According to r2SCAN, a near-interface P_Si defect on a Si DB site (three N neighbors) in the SiO2/Si3N4 stack (in the amorphous Si3N4, 2.0 Å away from interface 1) (remark: one site in one model; shallow levels aren't counted) has an equilibrium charge state over the entire bandgap of amorphous Si3N4 of 0.00 e.